crystal  symmetry  system  method  remark  result
hexagonal niobium diboride  -  shear strain of +3% between the [11$\bar{2}$0] and [0001] directions  DFT-PBEsol  -  electronic DOS in a window of about ±0.2 eV centered on the Fermi energy 0.338 states/eV per atom; mean Fermi speed 8.230 10⁵ m/s; energy relative to the unstrained structure 6.209 meV/atom; τ 7.260 GPa
tetragonal Nb$_8$Re  #139  -  WC  -  electronic DOS in a window of about ±0.2 eV centered on the Fermi energy 1.136 states/eV per atom
cubic LiHfPd$_2$  #225  constrained to the MgHfPd$_2$ lattice  BLYP  -  electronic DOS in a window of about ±0.2 eV centered on the Fermi energy 0.636 states/eV per atom; mean Fermi speed 5.443 10⁵ m/s; Hill shear modulus 20.57 GPa; Hill-averaged Young's modulus 57.15 GPa; C$_{11}$ 111.5 GPa; C$_{12}$ 72.89 GPa
trigonal Cu$_3$Sn$_4$  #164  -  DFT-PBEsol  -  electronic DOS in a window of about ±0.2 eV centered on the Fermi energy 0.339 states/eV per atom
orthorhombic HfV$_2$N$_2$  #71  -  hybrid DFT (HSE06)  -  electronic DOS in a window of about ±0.2 eV centered on the Fermi energy 0.432 states/eV per atom; Hill shear modulus 137.4 GPa; Hill-averaged Young's modulus 349.0 GPa; Poisson's ratio (Hill) 0.270; aggregate compressional wave velocity V$_P$ 6.954 km/s; transverse wave speed c$_T$ in a polycrystalline solid 3.902 km/s
orthorhombic Y$_5$ScFe$_2$O$_2$  #38  -  hybrid DFT (HSE06)  doubtful: the cell isn't fully relaxed  electronic DOS in a window of about ±0.2 eV centered on the Fermi energy 0.478 states/eV per atom; spin polarization near E$_F$ 23.86 %; maximum site-projected spin moment 3.283 μ_B
hexagonal Ru$_7$Ni$_3$  #187  -  DFT (r2SCAN)  -  electronic DOS in a window of about ±0.2 eV centered on the Fermi energy 1.008 states/eV per atom
orthorhombic ZrTaMo$_6$  #38  -  hybrid DFT (HSE06)  doubtful  electronic DOS in a window of about ±0.2 eV centered on the Fermi energy 0.484 states/eV per atom
Pt2Ir3Al5  P4/mmm  on the lattice of Pt2Ni3Al5  DFT (r2SCAN)  -  electronic DOS in a window of about ±0.2 eV centered on the Fermi energy 0.360 states/eV per atom
tetragonal Ca$_5$PdAg$_4$  #123  [100] axis strained by +1%, remaining dimensions unchanged  rev-vdW-DF2  -  electronic DOS in a window of about ±0.2 eV centered on the Fermi energy 0.600 states/eV per atom
tetragonal MgZnSnAl$_2$  #107  -  HSEsol  -  electronic DOS in a window of about ±0.2 eV centered on the Fermi energy 0.313 states/eV per atom
monoclinic ordered Mg$_{0.5}$Cd$_{0.5}$Cu$_2$P$_2$  #12  -  hybrid DFT (HSE06)  -  electronic DOS in a window of about ±0.2 eV centered on the Fermi energy 0.348 states/eV per atom
ErZrCo2  Fm-3m  -  DFT-PBEsol  -  electronic DOS in a window of about ±0.2 eV centered on the Fermi energy 1.935 states/eV per atom; mean Fermi speed 1.338 10⁵ m/s; spin polarization near E$_F$ -65.65 %; Hill shear modulus 47.76 GPa; Hill-averaged Young's modulus 126.6 GPa; maximum site-projected spin moment 2.604 μ_B
monoclinic Ru$_3$CuAl$_4$  #10  -  DFT-PBEsol  -  electronic DOS in a window of about ±0.2 eV centered on the Fermi energy 0.445 states/eV per atom
cubic CdSnBi$_2$  #225  under an applied pressure of 3 GPa  hybrid DFT (HSE06)  -  electronic DOS in a window of about ±0.2 eV centered on the Fermi energy 0.496 states/eV per atom; mean Fermi speed 9.941 10⁵ m/s
tetragonal BaPd$_2$AsSb  #139  shear strain of +6.75% between the [001] and [110] directions  SG4  -  electronic DOS in a window of about ±0.2 eV centered on the Fermi energy 0.456 states/eV per atom
hexagonal BaHgSi  #194  -  DFT (LDA)  -  electronic DOS in a window of about ±0.2 eV centered on the Fermi energy 0.320 states/eV per atom; Hill shear modulus 36.60 GPa; Hill-averaged Young's modulus 91.41 GPa; C$_{11}$ 126.4 GPa; C$_{12}$ 37.17 GPa; C$_{13}$ 39.21 GPa
D019 Ti$_3$Sn  -  ε_[0001] = -0.75%, uniaxial  DFT-PBEsol  doubtful: the average over energy may be far from the value at the Fermi level itself, and can even change the other way  electronic DOS in a window of about ±0.2 eV centered on the Fermi energy 1.062 states/eV per atom
orthorhombic Pd$_3$Ag  #65  -  TM  -  electronic DOS in a window of about ±0.2 eV centered on the Fermi energy 1.114 states/eV per atom; mean Fermi speed 3.340 10⁵ m/s
orthorhombic CuRhAl$_4$  #65  -  DFT (r2SCAN)  -  electronic DOS in a window of about ±0.2 eV centered on the Fermi energy 0.116 states/eV per atom
tetragonal Mo$_4$Cr  #87  -  AM05+SOC  -  electronic DOS in a window of about ±0.2 eV centered on the Fermi energy 0.694 states/eV per atom
trigonal WNb$_3$C$_2$N$_2$  #156  -  vdW-DF3-opt2  -  electronic DOS in a window of about ±0.2 eV centered on the Fermi energy 0.279 states/eV per atom
orthorhombic Zr$_2$Zn$_3$Al$_3$  #47  -1.5% biaxial strain parallel to (100)  DFT-PBEsol  -  electronic DOS in a window of about ±0.2 eV centered on the Fermi energy 0.296 states/eV per atom; energy relative to the unstrained structure 5.783 meV/atom; ⟨σ$_∥$⟩ (tension positive) -3.709 GPa
cubic MgPdNiIn  #216  -  DFT (LDA)  -  electronic DOS in a window of about ±0.2 eV centered on the Fermi energy 0.467 states/eV per atom; mean Fermi speed 7.443 10⁵ m/s